A slab model of the (110) surface of CuNbRu2Ta2 (thickness ≈ 8 Å) was studied in PBEsol, where its vacuum work function equals 4.48 eV.
Within PBEsol, an AuCu2Zn(110) slab (#47) (8.7 Å thick) is found to have a vacuum work function of 4.96 eV.